DFT results

Task: estimate the r2SCAN result for Co16GeRu47 in Cm, no. 8.
Answer: enthalpy of formation 0.12 eV/atom

Q: What does r²SCAN+rVV10 give for K2GeAs2 in Ibam?
A: The incompressibility is 24 GPa.

Task: estimate the HSE06 result for As16Be8Ge7Pt in I-4, no. 82.
Answer: computed energy band gap 0.00 eV

Task: estimate the HSE06 result for CdCu2Se4Si in I-42m, no. 121.
Answer: computed direct band gap 1.55 eV and computed band gap with SOC 1.47 eV

Q: What does LDA give for CdN3Ti4 in P6_3/mmc, no. 194?
A: The V/N is 11.2 Å3/atom.

Task: estimate the r2SCAN result for V2RuPt in I4/mmm.
Answer: enthalpy of formation -0.43 eV/atom

Task: estimate the PBEsol result for Ca32MoN32Ti7 in P1, no. 1.
Answer: V/N 15.4 Å3/atom

Q: What does PBEsol give for a (01-12) slab of Cu5Ge in R32, no. 155?
A: The γ_surf is 1.55 J/m2.

Q: What does r²SCAN+D4 give for Ti2AsTe2 in R-3m?
A: The V/N is 23.3 Å3/atom.

Q: What does r2SCAN give for Al4GeO8 in C2/m, no. 12?
A: The electronic contribution to the dielectric constant from r2SCAN is 3.03.

Task: estimate the r2SCAN result for CuPt2Sr2 in Immm, no. 71.
Answer: incompressibility 77 GPa

Q: What does DD-r²SCANH with spin-orbit coupling give for Cd4Se5Zn in I-4, no. 82?
A: The computed energy band gap is 1.84 eV.